First-principles data

Ta at the Hf position (Ta(Hf)) in HfSnSe3 in P-1, #2 (1 in 6) was studied in HSE06, where its theoretical HOMO-LUMO gap equals 0.000 eV. Within r²SCAN, neutral interstitial H (H(i)) in MoSTe in P3m1, #156 (36-atom cell) is found to have a theoretical HOMO-LUMO gap of 0.000 eV. B substituting for Ga in zinc-blende GaSb in F-43m (1 in 16) was studied in LDA, where its theoretical HOMO-LUMO gap equals 0.000 eV. Within HSE06+D3(BJ), Te at the P position (Te(P)) (site 2 of 5) in SbP5 in Cm, #8 (1 in 30) is found to have a theoretical HOMO-LUMO gap of 0.000 eV.